At the r²SCAN level, Ni2Mo5Se13 [P-6m2] (remark: the magnetic order is undecided) shows a net moment of 0.05 μB per atom.

According to PBE, Mn3Rh3GaSi2 [P-62m] has a net moment of 1.25 μB per atom.